Computed values

With DFT (r2SCAN), we obtain for a FeSnRuO₆(110) slab (P4₂nm) (terminated by O (out of 3 O) over 2 O (out of 3 O) and Fe₂Sn₂Ru₂O₆) a local magnetic moment of the topmost Fe atoms of 3.70 Bohr magnetons.
Calculations on a Pr₂USe₅(110) slab (Pnma) (terminated by Se over Se, Se, Se and 2 Pr) with r2SCAN+rVV10 yield a surface energy of 0.79 J/m^2.
Calculations on an YCuO₃(010) slab (Pbcm) (terminated by YO₂ over Cu, from the bulk band edges) with DFT (r2SCAN) yield an ionization potential of 6.17 eV.
With r2SCAN+rVV10, we obtain for a C₃H₉AsN₆O₄(11̄1) slab (P1̄) (terminated by H over O, from the bulk band edges) an ionization potential of 6.64 eV.
With DFT (r2SCAN), we obtain for the random-alloy phase of BeTe₁₋ₓSₓ (x = 0.077) (F4̄3m) a formation enthalpy of -0.50 eV atom⁻¹.
With r2SCAN+U, we obtain for a LiMnPO₄(001) slab (Cmcm) (terminated by half a plane of Mn over O) a local magnetic moment of the topmost Mn atoms of 4.01 Bohr magnetons.
Calculations on magnesium vacancy hopping in MgCN₂ (R3̄m) (ion charge: 2, path: the easiest that leads in all three directions) with r2SCAN on a learned potential's paths yield a migration barrier E_m for 3D percolation of 3.77 eV.
Calculations on the V_O defect in AlTaO₄ (I4₁md) (Wyckoff position 8b at (0, 0.2, 0.25)) with DD-RSH-CAM (remark: further charges may be stable) yield a (2+/+) charge transition level above the VBM of 4.19 eV, a (2+/+) charge transition level below the CBM of 1.36 eV, a (+/0) charge transition level above the VBM of 4.97 eV and a (+/0) charge transition level below the CBM of 0.58 eV.
Calculations on CuHg₂InSe₄ (Cm) with r2SCAN+rVV10 yield a DOS at the Fermi level (SOC included) of 0.007 per eV per atom.
Calculations on the (C_O–Ga_In) defect complex in bixbyite In₂O₃ (Ia3̄) with hybrid DFT (HSE06) (remark: shallow levels aren't counted) yield a min. stable charge state of 2 e.
With r2SCAN+rVV10 with HSE06 band edges, we obtain for Mg vacancy in MgAl2Se4 (R-3m) (in the growth that favours it most) (remark: further charges may be stable) a defect formation energy at mid-gap of 1.47 eV.
Calculations on IrPCl₂ (P3m1) with r2SCAN+rVV10 yield a monolayer thickness excluding van der Waals radii of 4.67 Å, a strain ε of the layer when freed from the bulk of 0.0 %, a layer-to-layer distance in the crystal of 7.61 Å and a closest atomic contact between neighboring layers of 3.56 Å.
With r2SCAN+rVV10, we obtain for a Sr₆Se₅S(010) slab (C2/m) (terminated by Sr₂Se₂ over Sr₂SeS, from the bulk band edges) an EA of 2.37 eV.
With DFT (r2SCAN), we obtain for the (Au_Ga + Ga_Au) defect complex in Y₃Au₇Ga₄ (C2/m) (charge: 0) an energy required to interchange two atoms on nearby lattice sites of 0.08 eV.
Calculations on a Sr₂FeSbO₆(100) slab (I4/m) (terminated by 2 O over Sr₂FeSbO₂) with r2SCAN+U yield a surface energy of 1.33 J/m^2.
Calculations on Be on Ga's site next to Ca on Ga's site in wurtzite GaN (P63mc) with DFT (r2SCAN) yield a (−/2−) charge transition level above the VBM of 0.95 eV.
With DFT (r2SCAN), we obtain for Ca and O on each other's sites in CaO3 (Aea2) (charge: 0) (remark: ends as another defect, in which an exchanged atom lies far from the site that it was given) an energy required to interchange two atoms on nearby lattice sites of 5.20 eV.
With r2SCAN with HSE06 band edges, we obtain for the O_Sb defect in half-Heusler ScNiSb (F4̄3m) (growth conditions giving the lowest defect formation energy) a defect formation energy of the +1 charge state for E_F at the valence band edge of 5.37 eV, a defect formation energy of the 0 charge state for E_F at the valence band edge of 5.22 eV and a defect formation energy of the -1 charge state for E_F at the valence band edge of 5.36 eV.
With DFT (r2SCAN), we obtain for chlorine hopping between interstitial positions in rutile SnO₂ (q = +1) (remark: this method missed its lab check) a [0 0 1] migration barrier of 0.65 eV.
Calculations on the Vac_S defect in RbCu₂VS₄ (Ama2) (Wyckoff position 4b at (0.25, 0.3, 0.51)) with DD-RSH-CAM (remark: further charges may be stable) yield a (+/0) charge transition level above the VBM of 1.51 eV and a (+/0) charge transition level below the CBM of 1.56 eV.
With DFT (r2SCAN), we obtain for a Pd₃Se(110) slab (Cmcm) (terminated by Pd over Se) a displacement of surface palladium atoms away from the middle of the slab of -0.26 Å.
With r2SCAN with HSE06 band edges, we obtain for the Al_Ge defect in K₂GeF₆ (P3̄m1) (remark: further charges may be stable) an E_ZPL (electron capture, initial charge 0) of 5.10 eV, a relaxation energy E_rel (electron capture, initial charge 0) of 2.68 eV, a ⟨ħω⟩ (e⁻ capture, initial q = 0) of 59 meV, a Huang–Rhys factor S (lower bound, electron capture, q = 0) of 45.5, a classical energy barrier to non-radiative electron capture by the defect in charge state 0 of 0.54 eV and a peak emission energy E_em for electron capture at charge 0 (if radiative) of 2.42 eV.
With DFT (r2SCAN), we obtain for the V_Ge⁰ defect in Y₆Ge₃S₁₄ (P3) (1c site (2/3, 1/3, 0.22), Ge-rich conditions) a net moment change of 0.0 Bohr magnetons.
Calculations on Tb substituting for Pb in monoclinic PbTi2O6 (C2/m) with hybrid DFT (HSE06) (remark: further charges may be stable; 4f levels left out) yield a (2+/−) charge transition level above the VBM of 0.72 eV and a (2+/−) charge transition level below the CBM of 1.50 eV.